Simulation summary

[r²SCAN+rVV10] film of cubic Ag(111) on cubic Rb2Te(111) (remark: this method failed a lab check: work of separation): work of separation W_sep = 0.412 J m-2
[r²SCAN+rVV10] film of trigonal CaMg2N2(0001) on rhombohedral Al2O3(0001): work of separation W_sep = 2.14 J m-2, smallest cross-interface atomic separation = 1.84 Å, interface dipole Δ = 0.796 eV
[r²SCAN+rVV10] film of orthorhombic Mo2C(101) on cubic BAs(111)B, fit 2 (remark: this method failed a lab check: work of separation): work of separation W_sep = 3.83 J m-2
[r²SCAN+rVV10] film of cubic Pt(110) on cubic TiRe(110), fit 3: work of separation W_sep = 5.44 J m-2, smallest cross-interface atomic separation = 2.53 Å, Φ(Pt) − Φ(TiRe) = 0.829 eV
[r²SCAN+rVV10] P-3m1 Er2O2Se(0001) on Fm-3m CaF2(111): work of separation W_sep = 1.80 J m-2, smallest cross-interface atomic separation = 2.23 Å, interface dipole Δ = 0.193 eV
[r²SCAN+rVV10] film of rhombohedral Ba3V2O8(01-15) on monoclinic Al2O3(100): work of separation W_sep = 0.995 J m-2, smallest cross-interface atomic separation = 1.93 Å, interface dipole Δ = -1.25 eV
[r²SCAN+rVV10] film of TaN(10-10) [P-6m2] on hexagonal TaSi2(0001): work of separation W_sep = 2.60 J m-2, smallest cross-interface atomic separation = 1.82 Å, Φ(TaN) − Φ(TaSi2) = 1.26 eV
[r²SCAN+rVV10] film of TiO2(101) [P4_2/mnm] on tetragonal ZnF2(101), fit 2: work of separation W_sep = 2.18 J m-2, smallest cross-interface atomic separation = 2.01 Å, interface dipole Δ = -0.833 eV
[r²SCAN+rVV10] film of cubic K(110) on orthorhombic Cu3Sn(021): work of separation W_sep = 1.01 J m-2, smallest cross-interface atomic separation = 3.12 Å, Φ(K) − Φ(Cu3Sn) = -2.10 eV
[r²SCAN+rVV10] film of cubic CaF2(110) on tetragonal ZnF2(110): work of separation W_sep = 0.724 J m-2, smallest cross-interface atomic separation = 1.92 Å, interface dipole Δ = -2.10 eV
[r²SCAN+rVV10] film of cubic CdF2(110) on cubic MgSe2(110): work of separation W_sep = 1.21 J m-2, smallest cross-interface atomic separation = 2.01 Å, interface dipole Δ = -2.03 eV
[r²SCAN+rVV10] film of tetragonal MgF2(110) on tetragonal BAsO4(100): work of separation W_sep = 0.762 J m-2, smallest cross-interface atomic separation = 1.49 Å, interface dipole Δ = -0.275 eV